Simulation summary

With r²SCAN ΔSCF, we obtain for the carbon-carbon pair (C_O–C_O) in monoclinic ZrO2 [P21/c, No. 14] (charge 0, on the O site with 4 Zr at 2.15 to 2.27 Å and the O site with 3 Zr at 2.05 to 2.16 Å, atom: Zr with 5 O at 2.03 to 2.45 Å and 2 C at 2.16 to 2.21 Å, 2.2 Å from the defect) (remark: such values missed their lab check, which had only other elements) a Zr 3d core-level shift relative to the perfect crystal of -1.51 eV, a Zr 3d initial-state CLS vs. defect-free bulk of -1.13 eV and a core-hole screening component of the zirconium 3d XPS chemical shift vs. the defect-free crystal of -0.38 eV.
Calculations on a Zr atom (bonded to 6 O at 2.06 to 2.26 Å; 2.4 Å from the defect's centre; 4.7 Å into the amorphous ZrO2 from the interface) at an O vacancy (charge +2; 5.7 Å into the amorphous ZrO2 from the interface) in a stack of all-amorphous ZrO2-on-Al2O3 stack with PBEsol ΔSCF on HSE06 geometries (remark: atoms' shifts narrowly missed their lab check; one small model of the interface; includes a wider rearrangement of the stack) yield a zirconium 3d binding energy minus its average over the interior of the amorphous ZrO2 lacking the defect of 0.41 eV, an initial-state part of ΔE_B(Zr 3d) w.r.t. the mean E_B of interior sites in amorphous ZrO2 with the defect absent of 0.42 eV and a screening contribution to the Zr 3d binding-energy shift with respect to the average inside the a-ZrO2 without the defect of -0.01 eV.